First-principles data

Q: What does RPBE//r2SCAN+rVV10 give for the etch step (*Si)(*SiH)2SiH + I(g) → (*Si)(*SiH)2Si• + HI(g) (I• taking H) on hydrogen-terminated silicon (110) with one Si-H bond per top-layer atom (1.25 nm² cell) (remark: not checked against measurements; without the halogen atom's spin-orbit coupling)?
A: The E_ads of the reactant (negative if bound) is -0.22 eV and the energy of reaction for infinitely separated reactants and products is 0.01 eV.

Q: What does rev-vdW-DF2//r2SCAN+rVV10 give for the etch step (*O)2SiF2 + HF(g) → (*O)SiF3 + *OH (HF breaking the Si-O back bond; once the site has reacted with 1 HF) on α-cristobalite SiO₂ (101) slab, NH₂ coverage 4.9 nm⁻² (1.63 nm² cell) (remark: not checked against measurements; the surface is metastable, as it has a lower form)?
A: The E_ads of the reactant (negative if bound) is -0.59 eV, the E(product) − E(separated reactants) is -0.11 eV and the reaction energy ΔE at the best site identified (product minus isolated reactants) is -0.44 eV.

Task: estimate the r2SCAN+rVV10 result for the etch step (*Ge)(*GeF)2GeF + HCl(g) → (*Ge)(*GeF)GeClF + *GeHF (HCl breaking the Ge-Ge chain bond) on fluorine-terminated germanium (110) with one Ge-F bond per top-layer atom (1.36 nm² cell) (remark: not checked against measurements).
Answer: E_ads of the reactant (negative if bound) -0.35 eV and E(product) − E(separated reactants) 0.32 eV